Calculated properties

We ran r2SCAN+rVV10 on a free-standing (011) slab of monoclinic (P21/c) Hf₀.₅Zr₀.₅O₂ with 8 cation layers (Hf and Zr in alternate planes, with 2 × (O replaced by 2 F) on each face per 38 Å² cell) (remark: not checked against measurements) and found that its effective coordination number in cation layer 1 (counted from the surface, mean of both faces) is 5.65, its effective coordination number in cation layer 2 (counted from the surface, mean of both faces) is 6.7, its effective coordination number in cation layer 3 (counted from the surface, mean of both faces) is 6.6 and its effective coordination number in cation layer 4 (counted from the surface, mean of both faces) is 6.7.
When a Pbcn HfO₂ (111) slab in vacuum (2 cation layers) (indexed on a 4.9 × 5.7 × 5.2 Å cell, bare) is calculated with r2SCAN+rVV10 (remark: not checked against measurements), the effective coordination number in cation layer 1 (counted from the surface, mean of both faces) is 4.8.
We ran r2SCAN+rVV10 on a Pbcn ZrO₂ (111) slab in vacuum (5 cation layers) (indexed on a 5.0 × 5.6 × 5.2 Å cell, with 1 HF taken up on each face per 48 Å² cell) (remark: not checked against measurements; the Pbcn crystal isn't quite a minimum; it may have no barrier to the lower form; only metastable) and found that its effective coordination number in cation layer 1 (counted from the surface, mean of both faces) is 5.1, its effective coordination number in cation layer 2 (counted from the surface, mean of both faces) is 5.8 and its effective coordination number in cation layer 3 (counted from the surface, mean of both faces) is 5.8.